First-principles data

GdAlO3 (Pm-3m) by r²SCAN → electrons per atom (filled shells, O 2p) 5.1, band centre from the valence band top (filled shells, O 2p) -2.73 eV